According to r²SCAN+rVV10, orthorhombic InB3N2As2 (No. 25) has a calculated bandgap of 0.30 eV.